Relaxed structures from a DFT study of these cases:
- a regular As-As bond with added 2 H near the interface of Al2O3 on As-terminated In0.5Ga0.5As(001)
- a regular As-As bond near the interface of Al2O3 on As-terminated In0.5Ga0.5As(001)

They can include metastable forms and reference structures, such as a clean host or a free molecule. Learned potentials proposed many of the starting structures, and made any amorphous part.

A periodic cell (Al58As56Ga24H6In24O81), relaxed in r2SCAN:
249
Lattice="11.849 0 0 0 11.7451 0 -0.5169 -0.4714 31.2563" pbc="T T T"
H 0.333 0.117 0.234
As 7.954 2.138 0.206
As 4.054 4.62 0.189
As 7.783 7.182 0.192
As 9.796 10.09 0.232
As 1.425 1.155 0.377
As 10.665 4.851 0.409
H 5.152 5.649 0.386
As 0.646 6.573 0.518
As 3.536 9.369 0.635
In 5.858 8.641 1.538
Ga 8.761 -0.012 1.714
In 5.764 2.899 1.659
In 11.739 2.9 1.762
In 11.494 8.773 1.757
Ga 2.841 11.415 1.775
Ga 2.608 5.748 1.883
Ga 8.958 5.816 1.902
As 4.195 1.319 3.1
As 7.351 10.174 3.112
As 10.111 1.414 3.206
As 7.375 4.347 3.18
As 4.203 7.187 3.173
As 1.365 10.097 3.265
As 1.474 4.188 3.375
As 10.107 7.314 3.426
In 5.773 11.611 4.628
Ga 2.879 2.732 4.727
Ga 8.703 2.843 4.661
In 5.725 5.727 4.709
Ga 2.82 8.646 4.654
Ga 8.659 8.758 4.734
In 11.649 11.613 4.701
In 11.707 5.738 4.766
As 7.359 1.338 6.12
As 4.159 10.159 6.118
As 1.45 1.305 6.16
As 4.197 4.215 6.198
As 10.053 4.283 6.174
As 1.474 7.216 6.177
As 7.306 7.244 6.163
As 10.056 10.173 6.196
Ga 8.709 -0.101 7.626
In 11.69 2.804 7.607
Ga 2.804 5.713 7.614
Ga 8.687 5.777 7.619
In 5.729 8.707 7.645
In 11.683 8.675 7.633
Ga 2.804 11.587 7.629
In 5.793 2.766 7.667
As 4.168 1.303 9.117
As 10.088 1.34 9.077
As 1.426 4.278 9.083
As 7.351 4.3 9.107
As 4.147 7.184 9.077
As 10.061 7.218 9.102
As 1.438 10.137 9.107
As 7.35 10.179 9.097
Ga 2.796 2.807 10.539
Ga 8.741 2.824 10.528
In -0.17 -0.125 10.557
In 5.777 -0.135 10.621
In 5.716 5.738 10.585
In 11.637 5.709 10.558
Ga 2.784 8.622 10.551
Ga 8.706 8.713 10.571
As 1.403 1.388 12.002
As 7.386 1.412 12.029
As 1.378 7.174 12.014
As 7.318 7.228 12.017
As 4.194 10.049 12.003
As 10.094 10.172 12.049
As 4.137 4.243 12.065
As 10.089 4.21 12.06
Ga 2.805 -0.157 13.31
Ga 8.668 5.713 13.412
Ga 8.777 -0.016 13.487
Ga 2.683 5.672 13.489
In -0.177 8.658 13.516
In -0.154 2.791 13.612
In 5.806 2.843 13.564
In 5.763 8.639 13.608
As 4.149 1.247 14.794
As 1.438 10.253 14.826
As 4.016 7.113 14.943
As 9.979 7.143 14.878
As 7.428 10.274 14.894
As 1.399 4.25 15.149
As 7.328 4.422 15.063
As 10.138 1.341 15.153
Ga 8.795 8.784 16.322
Ga 2.858 8.858 16.279
In 5.635 -0.204 16.37
Ga 2.79 2.521 16.414
Ga 8.706 2.93 16.469
In 11.532 5.785 16.488
In -0.083 -0.235 16.625
In 5.527 5.718 16.587
As 0.764 7.973 17.507
As 6.591 7.975 17.511
H 8.429 0.325 17.737
As 2.126 0.586 17.794
As 7.323 1.364 17.765
As 4.564 3.509 17.767
As 10.651 9.461 17.94
As 4.676 9.604 17.87
As 9.981 4.51 18.239
H 1.09 7.683 18.959
Al 2.997 3.962 19.432
O 9.598 -0.249 19.743
O 1.394 4.671 19.74
O 6.869 5.898 19.819
Al -0.178 3.748 19.854
Al 6.911 7.848 19.906
O -0.01 1.96 19.967
Al 8.625 5.71 19.964
Al 1.569 1.062 20.086
Al 7.463 1.747 20.19
O 6.932 9.618 20.192
O 4.511 0.367 20.31
O 8.765 7.484 20.397
Al 10.398 1.042 20.5
O 9.134 2.33 20.519
Al 8.323 10.67 20.525
O 3.809 5.174 20.552
Al 5.615 10.829 20.613
Al 4.497 1.983 20.743
O 2.733 2.513 20.658
O 6.1 2.806 20.699
O 7.118 0.172 20.949
Al 5.465 5.752 20.87
Al 2.115 5.854 21.027
O 5.443 7.519 21.079
O 1.142 -0.114 21.289
O 2.619 7.532 21.395
O 11.135 3.877 21.578
O 8.732 4.959 21.594
O 0.371 6.402 21.587
Al 9.841 8.244 21.654
O -0.315 8.903 21.842
O 9.118 9.865 21.885
Al 9.332 3.326 22.008
Al 4.131 8.325 21.997
O 4.722 10.042 22.006
O 10.5 0.722 22.278
O 6.233 5.135 22.398
Al 1.07 7.86 22.385
Al 0.643 10.409 22.373
O 4.41 2.665 22.486
Al 6.177 3.334 22.453
O 1.975 4.775 22.486
O 7.792 2.55 22.637
Al 0.174 4.999 22.617
Al 2.701 3.203 22.704
Al 7.921 5.902 22.911
O 9.285 7.164 22.986
O 1.921 9.4 23.039
Al 9.728 10.829 23.234
Al 11.41 1.836 23.325
O 1.231 2.429 23.282
Al 4.78 10.978 23.572
O 5.878 0.748 23.73
O 10.099 2.991 23.662
O 4.092 7.719 23.701
O 11.408 10.718 23.834
O 8.46 0.009 24.011
Al 7.466 1.469 23.999
O 3.52 0.514 24.106
O 1.226 7.288 24.08
O 7.085 7.058 24.218
O 6.11 3.152 24.301
O 11.427 5.173 24.302
Al 4.623 1.946 24.409
O 8.31 4.853 24.371
O 6.12 10.013 24.369
O 9.049 9.434 24.535
O 3.21 3.302 24.593
Al 8.805 7.71 24.625
Al 2.575 8.554 24.559
Al 5.385 7.18 24.763
O 3.746 9.967 24.847
Al 9.952 4.282 24.888
O -0.021 1.393 24.999
Al 7.702 10.438 24.974
Al 6.674 4.63 25.092
Al 1.524 2.399 25.184
O 5.107 5.476 25.244
Al 0.807 6.068 25.313
Al -0.132 -0.286 25.405
Al 3.011 -0.294 25.668
O 7.889 1.652 25.793
Al 3.594 4.617 25.784
O 2.473 5.904 25.928
O 9.56 6.964 25.965
Al 5.304 9.84 25.987
O 1.342 10.76 26.004
O 4.927 1.976 26.238
O 0.965 3.703 26.205
O 2.452 1.312 26.266
O 5.295 8.081 26.29
O 2.218 8.431 26.32
O 9.856 3.438 26.434
O 10.324 0.034 26.483
Al 9.51 1.651 26.602
O 7.09 10.217 26.607
Al 6.545 2.326 26.735
O 6.814 4.085 26.735
O 0.288 6.702 26.893
O 4.413 11.122 26.861
Al 10.578 7.531 27.255
O 11.142 9.238 27.281
O 3.49 3.858 27.427
Al 1.128 9.526 27.353
Al 3.506 2.045 27.507
Al 2.132 6.962 27.474
Al 1.091 3.669 27.945
Al 5.194 7.601 28.019
Al 10.59 10.804 27.995
O 3.821 6.516 28.248
Al 9.684 3.696 28.285
Al 6.746 4.837 28.331
Al 7.664 9.988 28.288
O 9.36 1.928 28.367
O 6.868 2.003 28.395
O 6.584 6.57 28.353
O 8.395 8.439 28.395
O 0.396 11.134 28.486
O 1.834 2.136 28.58
Al 4.743 11.223 28.625
O 11.345 4.089 28.676
O 8.457 4.893 28.74
O 1.667 5.292 28.688
O 1.769 8.432 28.67
O 9.001 11.127 28.664
O 10.335 6.732 28.844
O 4.697 9.146 28.751
O 4.43 1.339 28.892
Al 3.609 4.875 28.967
O 6.517 11.163 29.016
Al 8.432 6.832 29.102
O 2.957 11.024 29.137
Al 7.959 0.798 29.193
O 5.397 4.09 29.185
Al 1.579 0.471 29.277
Al -0.097 5.707 29.381
Al 3.068 9.265 29.573
Al 5.664 2.356 29.69
H 10.347 10.518 30.886
H 6.398 5.535 31.04

A periodic cell (Al58As56Ga24H6In24O81), relaxed in r2SCAN:
249
Lattice="11.849 0 0 0 11.7451 0 -0.5169 -0.4714 31.2563" pbc="T T T"
H 6.657 0.611 0.116
As 7.499 1.871 0.165
As 4.074 4.678 0.209
As 7.855 7.21 0.228
H 11.227 11.382 0.236
As 1.975 1.587 0.347
H 5.093 5.81 0.328
As 10.139 10.308 0.28
As 10.675 4.799 0.433
As 0.647 6.51 0.52
As 3.566 9.399 0.622
In 5.865 8.609 1.533
In 0.023 2.751 1.611
Ga 2.8 11.493 1.661
In 5.649 3.076 1.826
In 11.618 8.726 1.796
Ga 2.602 5.69 1.922
Ga 9.024 5.827 1.942
Ga 9.112 11.316 2.188
As 4.227 1.291 3.155
As 7.444 4.379 3.241
As 4.212 7.172 3.184
As 10.193 1.443 3.254
As 7.347 10.035 3.259
As 1.448 10.128 3.266
As 1.447 4.114 3.38
As 10.175 7.314 3.468
Ga 2.914 2.721 4.743
Ga 8.744 2.839 4.72
In 5.756 5.749 4.746
Ga 2.871 8.662 4.67
In 5.825 11.644 4.692
In 11.729 11.605 4.744
In 11.764 5.71 4.788
Ga 8.711 8.674 4.85
As 1.503 1.303 6.21
As 7.42 1.337 6.181
As 4.228 4.213 6.216
As 10.098 4.282 6.217
As 1.52 7.215 6.189
As 4.211 10.154 6.153
As 10.113 10.164 6.232
As 7.336 7.201 6.254
In -0.121 2.792 7.642
Ga 2.842 5.715 7.633
In 5.819 2.767 7.693
Ga 8.727 5.743 7.685
In -0.118 8.657 7.662
In 5.763 8.708 7.695
Ga 2.849 11.572 7.666
Ga 8.766 11.628 7.672
As 4.204 1.297 9.149
As 10.129 1.335 9.118
As 1.464 4.277 9.107
As 4.178 7.176 9.11
As 10.1 7.21 9.137
As 1.476 10.124 9.139
As 7.391 10.176 9.135
As 7.379 4.277 9.155
In -0.132 -0.139 10.585
Ga 2.826 2.803 10.562
Ga 8.771 2.807 10.567
In 5.744 5.731 10.615
In 11.672 5.698 10.586
Ga 2.817 8.611 10.583
Ga 8.741 8.704 10.602
In 5.81 -0.14 10.653
As 1.432 1.384 12.025
As 1.405 7.166 12.041
As 7.345 7.224 12.041
As 4.224 10.043 12.03
As 7.412 1.403 12.064
As 4.16 4.239 12.091
As 10.116 4.205 12.087
As 10.124 10.167 12.076
Ga 2.828 -0.164 13.329
Ga 8.691 5.71 13.433
Ga 8.804 -0.024 13.514
Ga 2.705 5.665 13.513
In -0.153 8.649 13.537
In -0.13 2.781 13.633
In 5.826 2.838 13.585
In 5.788 8.629 13.633
As 4.164 1.244 14.809
As 1.457 10.249 14.844
As 9.999 7.142 14.899
As 7.452 10.266 14.914
As 4.034 7.107 14.965
As 7.342 4.421 15.077
As 10.157 1.337 15.175
As 1.417 4.244 15.169
Ga 8.816 8.781 16.345
Ga 2.869 8.851 16.296
In 5.653 -0.208 16.374
Ga 2.798 2.509 16.427
Ga 8.719 2.931 16.477
In 11.549 5.78 16.502
In -0.069 -0.243 16.64
In 5.541 5.708 16.606
As 0.782 7.964 17.526
As 6.601 7.973 17.514
H 8.432 0.329 17.74
As 2.138 0.576 17.808
As 7.327 1.367 17.759
As 4.566 3.497 17.786
As 4.69 9.606 17.878
As 10.673 9.455 17.964
As 9.973 4.511 18.233
H 1.114 7.676 18.977
Al 2.977 3.966 19.424
O 9.579 -0.26 19.73
O 1.373 4.671 19.722
Al -0.193 3.739 19.842
O 6.853 5.896 19.813
Al 6.896 7.846 19.905
O -0.024 1.95 19.955
Al 8.609 5.712 19.952
Al 1.556 1.054 20.09
Al 7.446 1.747 20.181
O 6.916 9.614 20.19
O 4.49 0.376 20.297
O 8.748 7.483 20.396
Al 10.38 1.034 20.482
O 9.12 2.326 20.5
O 3.786 5.179 20.543
Al 8.301 10.67 20.519
Al 5.586 10.825 20.581
Al 4.484 1.996 20.716
O 2.71 2.52 20.662
O 6.089 2.816 20.681
O 7.092 0.171 20.93
Al 5.446 5.751 20.861
Al 2.087 5.862 21.011
O 5.423 7.517 21.069
O 1.129 -0.119 21.294
O 2.592 7.536 21.388
O 11.115 3.871 21.561
O 8.719 4.959 21.579
O 0.34 6.409 21.565
Al 9.822 8.248 21.65
O -0.34 8.905 21.854
O 9.098 9.869 21.879
Al 9.312 3.323 21.986
Al 4.108 8.323 21.983
O 4.691 10.041 21.977
O 10.477 0.716 22.259
Al 6.163 3.336 22.436
O 6.221 5.138 22.389
Al 1.042 7.851 22.393
Al 0.623 10.408 22.38
O 4.399 2.673 22.465
O 1.941 4.774 22.461
O 7.772 2.543 22.613
Al 0.142 5.008 22.594
Al 2.678 3.204 22.663
Al 7.912 5.908 22.893
O 9.271 7.165 22.981
O 1.884 9.386 23.05
Al 9.713 10.836 23.226
Al 11.384 1.833 23.305
O 1.207 2.426 23.255
Al 4.758 10.979 23.54
O 10.068 2.981 23.639
O 5.86 0.749 23.718
O 4.073 7.718 23.684
O 11.392 10.746 23.838
O 8.442 0.016 24.003
Al 7.444 1.474 23.986
O 3.5 0.514 24.056
O 1.215 7.246 24.078
O 7.071 7.056 24.208
O 6.103 3.155 24.285
O 8.299 4.856 24.349
O 11.389 5.17 24.274
O 6.096 10.006 24.335
Al 4.595 1.952 24.376
O 9.031 9.437 24.518
O 3.186 3.328 24.553
Al 8.79 7.714 24.619
Al 2.549 8.537 24.555
Al 5.368 7.187 24.742
O 3.719 9.968 24.816
Al 9.93 4.271 24.859
Al 7.676 10.435 24.942
O -0.063 1.435 24.996
Al 1.491 2.443 25.137
Al 6.66 4.648 25.057
O 5.094 5.483 25.214
Al 0.814 5.987 25.314
Al -0.151 -0.25 25.409
Al 2.981 -0.283 25.62
O 7.86 1.66 25.786
Al 3.587 4.63 25.755
O 2.497 5.941 25.919
O 9.523 6.986 25.98
Al 5.272 9.844 25.953
O 1.318 10.793 26.006
O 0.951 3.798 26.135
O 2.421 1.342 26.18
O 4.888 2.006 26.203
O 5.27 8.086 26.269
O 2.186 8.467 26.315
O 9.837 3.441 26.415
O 10.304 0.05 26.49
Al 9.482 1.658 26.59
O 7.067 10.207 26.574
Al 6.506 2.361 26.696
O 6.798 4.117 26.706
O 4.391 11.147 26.806
O 0.287 6.682 26.873
Al 10.598 7.526 27.23
O 11.122 9.241 27.275
O 3.452 3.874 27.399
Al 2.119 7 27.449
Al 1.11 9.571 27.371
Al 3.433 2.059 27.453
Al 1.063 3.696 27.898
Al 5.179 7.621 28.004
Al 10.559 10.802 28
O 3.8 6.545 28.244
Al 9.655 3.722 28.257
Al 6.72 4.862 28.304
Al 7.624 10.017 28.26
O 9.3 1.956 28.359
O 6.816 2.072 28.372
O 6.57 6.594 28.352
O 1.762 2.137 28.471
O 8.34 8.485 28.473
O 0.361 11.13 28.493
O 11.317 4.11 28.635
Al 4.69 11.242 28.568
O 8.428 4.906 28.736
O 1.651 5.291 28.683
O 1.747 8.437 28.666
O 4.687 9.175 28.717
O 8.963 11.157 28.651
O 4.358 1.354 28.822
O 10.321 6.747 28.827
Al 3.566 4.9 28.942
O 6.48 11.22 28.939
Al 7.906 0.835 29.115
Al 8.419 6.854 29.098
O 2.914 11.016 29.069
O 5.349 4.138 29.152
Al 1.533 0.486 29.299
Al -0.115 5.712 29.371
Al 5.548 2.396 29.615
Al 3.055 9.276 29.554
H 6.461 5.577 31.059

A periodic cell (Al58As56Ga24H6In24O81), relaxed in r2SCAN:
249
Lattice="11.849 0 0 0 11.7451 0 -0.5169 -0.4714 31.2563" pbc="T T T"
H 0.326 0.126 0.146
As 7.944 2.129 0.202
As 4.058 4.622 0.183
As 7.785 7.17 0.192
As 10.247 10.445 0.174
As 1.425 1.146 0.367
As 10.662 4.835 0.4
H 5.156 5.651 0.378
As 0.64 6.555 0.506
As 3.533 9.351 0.628
In 5.856 8.627 1.531
Ga 8.804 -0.011 1.696
In 5.762 2.896 1.653
In 11.518 8.765 1.743
In 11.747 2.892 1.756
Ga 2.834 11.398 1.765
Ga 2.611 5.745 1.873
Ga 8.958 5.8 1.895
As 4.193 1.31 3.084
As 7.377 10.171 3.07
As 10.121 1.416 3.21
As 7.377 4.337 3.178
As 4.207 7.18 3.172
As 1.376 10.082 3.27
As 1.48 4.185 3.366
As 10.11 7.314 3.402
In 5.793 11.605 4.595
Ga 2.887 2.726 4.717
Ga 8.709 2.84 4.661
In 5.733 5.723 4.706
In 11.712 5.742 4.748
Ga 2.835 8.644 4.657
Ga 8.669 8.761 4.714
In 11.662 11.609 4.696
As 7.363 1.329 6.11
As 7.317 7.246 6.149
As 4.181 10.159 6.105
As 1.459 1.303 6.154
As 4.203 4.209 6.19
As 10.061 4.286 6.163
As 1.48 7.21 6.169
As 10.064 10.169 6.186
Ga 8.714 -0.108 7.617
In 11.696 2.801 7.597
Ga 2.808 5.707 7.605
Ga 8.695 5.777 7.608
In 5.739 8.704 7.637
In 11.689 8.669 7.624
Ga 2.818 11.583 7.617
In 5.798 2.758 7.658
As 4.175 1.297 9.111
As 10.093 1.336 9.066
As 1.432 4.272 9.077
As 7.358 4.295 9.095
As 4.154 7.179 9.065
As 10.067 7.213 9.095
As 1.447 10.133 9.094
As 7.358 10.174 9.092
In -0.163 -0.131 10.544
Ga 2.801 2.801 10.531
Ga 8.746 2.819 10.518
Ga 2.79 8.616 10.541
In 5.783 -0.141 10.615
In 5.721 5.732 10.574
In 11.642 5.703 10.551
Ga 8.713 8.708 10.565
As 1.408 1.381 11.994
As 7.391 1.407 12.021
As 1.384 7.168 12.005
As 7.323 7.222 12.008
As 4.199 10.043 11.995
As 10.102 10.167 12.04
As 4.142 4.238 12.056
As 10.093 4.204 12.052
Ga 2.809 -0.164 13.303
Ga 8.672 5.706 13.404
Ga 8.782 -0.022 13.479
Ga 2.688 5.666 13.481
In -0.172 8.651 13.507
In -0.15 2.784 13.604
In 5.809 2.836 13.556
In 5.767 8.63 13.6
As 4.152 1.24 14.788
As 1.442 10.246 14.818
As 4.021 7.104 14.937
As 9.984 7.135 14.871
As 7.433 10.266 14.885
As 10.141 1.334 15.146
As 1.403 4.242 15.142
As 7.33 4.414 15.055
Ga 8.8 8.776 16.314
Ga 2.862 8.851 16.272
In 5.64 -0.213 16.361
Ga 2.791 2.511 16.409
Ga 8.709 2.923 16.462
In 11.536 5.776 16.482
In -0.079 -0.242 16.617
In 5.531 5.71 16.582
As 0.768 7.965 17.5
As 6.596 7.967 17.506
H 8.433 0.318 17.729
As 2.129 0.576 17.79
As 7.327 1.356 17.756
As 4.564 3.5 17.763
As 10.656 9.454 17.932
As 4.68 9.597 17.862
As 9.982 4.5 18.232
H 1.096 7.676 18.951
Al 2.995 3.952 19.427
O 9.595 -0.265 19.736
O 1.392 4.659 19.733
Al -0.178 3.734 19.846
O 6.868 5.887 19.814
Al 6.91 7.836 19.901
O -0.011 1.946 19.961
Al 8.624 5.7 19.959
Al 1.569 1.049 20.083
Al 7.462 1.735 20.181
O 6.929 9.606 20.188
O 4.508 0.357 20.302
O 8.764 7.473 20.395
Al 10.397 1.026 20.493
O 9.134 2.316 20.511
O 3.806 5.163 20.548
Al 8.32 10.658 20.521
Al 5.61 10.818 20.603
Al 4.496 1.974 20.734
O 2.731 2.503 20.654
O 6.1 2.796 20.691
O 7.114 0.161 20.94
Al 5.464 5.74 20.866
Al 2.111 5.844 21.022
O 5.441 7.507 21.073
O 1.142 -0.126 21.288
O 2.615 7.522 21.39
O 11.132 3.866 21.568
O 8.733 4.948 21.589
O 0.366 6.392 21.579
Al 9.838 8.233 21.652
O -0.319 8.893 21.841
O 9.114 9.854 21.882
Al 9.332 3.313 21.998
Al 4.128 8.313 21.991
O 4.715 10.031 21.996
O 10.5 0.703 22.27
Al 6.177 3.322 22.445
O 6.234 5.123 22.394
Al 1.065 7.847 22.382
Al 0.639 10.399 22.375
O 4.41 2.655 22.478
O 1.97 4.763 22.479
O 7.791 2.538 22.629
Al 0.168 4.989 22.609
Al 2.699 3.192 22.697
Al 7.924 5.89 22.907
O 9.287 7.153 22.986
O 1.914 9.386 23.038
Al 9.725 10.817 23.233
Al 11.411 1.815 23.319
O 1.23 2.416 23.275
O 10.098 2.971 23.65
Al 4.775 10.967 23.562
O 5.877 0.735 23.725
O 4.089 7.707 23.694
O 11.404 10.709 23.838
O 8.457 0 24.005
Al 7.464 1.461 23.996
O 3.517 0.504 24.097
O 1.225 7.267 24.075
O 7.084 7.045 24.211
O 6.113 3.138 24.294
O 11.42 5.158 24.295
Al 4.622 1.935 24.401
O 8.315 4.84 24.367
O 6.112 9.997 24.356
O 9.04 9.427 24.529
O 3.211 3.293 24.583
Al 8.799 7.703 24.622
Al 2.569 8.54 24.555
Al 5.384 7.168 24.754
O 3.739 9.956 24.838
Al 9.953 4.254 24.878
O -0.024 1.383 24.995
Al 7.691 10.43 24.963
Al 6.676 4.617 25.084
Al 1.52 2.392 25.175
O 5.11 5.464 25.234
Al 0.815 6.037 25.306
Al -0.138 -0.295 25.413
Al 3.005 -0.303 25.659
O 7.888 1.636 25.793
Al 3.599 4.607 25.774
O 2.483 5.898 25.92
O 9.538 6.978 25.981
Al 5.291 9.828 25.976
O 1.341 10.751 25.999
O 4.924 1.965 26.229
O 0.968 3.707 26.189
O 2.448 1.306 26.255
O 5.291 8.068 26.28
O 2.211 8.424 26.315
O 9.857 3.418 26.428
O 10.333 0.023 26.503
Al 9.507 1.629 26.611
O 7.072 10.206 26.594
Al 6.542 2.313 26.728
O 6.814 4.071 26.725
O 0.292 6.681 26.882
O 4.403 11.112 26.854
Al 10.598 7.519 27.242
O 11.14 9.227 27.292
O 3.491 3.851 27.418
Al 1.126 9.526 27.357
Al 3.502 2.039 27.496
Al 2.138 6.957 27.466
Al 1.091 3.667 27.934
Al 5.2 7.591 28.011
Al 10.585 10.786 28.034
O 3.826 6.508 28.241
Al 9.685 3.69 28.277
Al 6.746 4.819 28.321
O 6.588 6.553 28.335
Al 7.632 10 28.275
O 9.356 1.928 28.373
O 6.861 2.001 28.391
O 8.341 8.459 28.475
O 0.408 11.126 28.478
O 1.829 2.132 28.566
O 8.967 11.138 28.625
Al 4.732 11.22 28.618
O 11.344 4.09 28.662
O 8.456 4.883 28.732
O 1.67 5.287 28.678
O 1.77 8.42 28.665
O 4.696 9.133 28.741
O 10.325 6.732 28.83
O 4.419 1.336 28.884
Al 3.609 4.869 28.959
O 6.496 11.166 29.019
Al 8.419 6.819 29.083
O 2.958 11.013 29.138
Al 7.955 0.802 29.191
O 5.394 4.083 29.179
Al 1.583 0.467 29.27
Al -0.1 5.707 29.367
Al 3.07 9.252 29.567
Al 5.655 2.349 29.685
H 6.403 5.532 31.013
H 8.598 9.011 31.119
